interstitial hydrogen near the interfaces of SiO2 with the two polar faces of Al0.25Ga0.75N, 3.4 Å into the Al0.25Ga0.75N from interface 1, the metal face, (0001), of Al0.25Ga0.75N against SiO2, bonded to 1 N at charge +1, bonded to 2 Al + 1 Ga at charge -1 by HISS (remark: one site in one model; shallow levels aren't counted; its depth differs with its charge) -> thermodynamically stable charge state for E_F at the Al0.25Ga0.75N valence band maximum 1 e, thermodynamically stable charge state at E_F = E_CBM in Al0.25Ga0.75N -1 e